compound; system; functional; remark; result
methylated amorphous SiO2 (a model of SiOCH), with 2.8 Si-CH3 and 1.4 OH per nm²; "bis(ethylcyclopentadienyl)ruthenium adsorbed on a full inhibitor layer of butanoic acid (bound by nPrCOOH + OH* → C4H7O2* + H2O; 0.7 per nm²), 1.45 nm² cell"; optB88-vdW//r²SCAN+rVV10; "not checked against measurements; one patch of a glass that a learned potential made; the slab may have a lower form"; molecular E_ads, negative for exothermic adsorption -0.91 eV
layered hexagonal (held flat) AlN with In on 16.7% of the cation sites; clamped to the wurtzite phase's (0001) plane at +2% biaxial strain, one quasi-random Al40In8N48 cell; r²SCAN+rVV10; -; "volume/cation 20.49 Å3; c/a axial ratio 1.397; σ_∥ (mean in-plane stress, tensile positive) -17.7 GPa"
low-density a-InGaZnO4 (ρ = 5.53 g/cm³); "O atom (bonded to 2 In and 1 Ga; 2.03 Å from the defect) at interstitial H (charge -1; as a hydroxyl; nearest metals In at 2.6 Å, Ga at 2.6 Å, Ga at 3.1 Å, In at 3.3 Å and Ga at 3.4 Å)"; HSE06 on r²SCAN geometries; "such values missed their lab check; a learned potential made the glass; metals trap two of the electrons, and in HSE06 such forms are almost never as stable as charge +1"; ¹⁷O QCC (C_Q) -3.36 MHz
bixbyite In2O3; point defect Cu_In, charge 0, spin 1, on the In site with 6 O at a mean 2.18 Å, about S6 symmetry, nucleus: Cu with 6 O at 2.05 to 2.06 Å, part of the defect and with the most spin; DD-PBE0 on HSE06 geometries; "transition-metal guests' couplings missed their lab check; much of the isotropic part may be the PAW potential's error; the orbital term is left out, and may be large"; A_iso(⁶³Cu) -294 MHz